First-principles data

MS1 gives TlTaF6 (R-3m) (remark: doubtful: it includes the strain energy of another functional's geometry) an E_form of -2.87 eV per atom.
r2SCAN gives Tc2P3 (C2/m) an E_form of -0.60 eV per atom.